DFT results

crystal; symmetry; system; observed; theory; remark; result
face-centered cubic Au(111); -; 16.5 Å thick film; work function 5.3 eV (single crystal, (111) face); WC; -; electron work function 5.3 eV
KAgSb2S4(100); C2, No. 5; 6.8 Å thick film; -; PBEsol; -; ionisation energy 4.8 eV
ilmenite NiTiO3; -; Fe on the Ni site, 25% Fe-doped; -; WC; not the ground state; "total spin magnetic moment of the cell 10 Bohr magnetons; maximum atom-resolved spin moment 3.740 Bohr magnetons"
zinc-blende MgSe(110); F-43m, No. 216; 6.3 Å thick film; -; PBE+D3(BJ); -; ionisation energy 5.9 eV
SnSi2CGe2; Imm2, No. 44; neutral vacancy on the Si sublattice (next to 4 Ge), 30-atom supercell, elemental reference states; -; LDA; -; defect formation energy 0.0 eV
BiSbTe3; R3m, No. 160; -; -; PBEsol; doubtful: it includes the strain energy of another functional's geometry; E_form -0.2 eV/atom
CoCu(11-20); P-6m2, No. 187; 7.4 Å thick film; -; RPBE; -; magnetic moment 0.8 μB/atom
MgSiO3; C2/m; (100) surface, 6.2 Å film; -; MACE-MPA-0 (machine-learned potential); -; specific surface energy 0.2 J m⁻²